Calculated properties

Task: estimate the a fit to the RPA's screening (on r²SCAN's bands) result for Zn2Ti3O8 [No. 14].
Answer: inverse range of the screening 1.33 Å⁻¹

Task: estimate the a fit to the RPA's screening (on r²SCAN's bands) result for AlPO4 (aluminum phosphate) [No. 69].
Answer: inverse range of the screening 1.24 Å⁻¹